Simulation summary

* P41212 SiO2(101) on P63mc CdSe(10-10), fit 2: r²SCAN+rVV10 with HSE06 band edges valence band step from the substrate to the film -3.14 eV, conduction band step from the substrate to the film 2.95 eV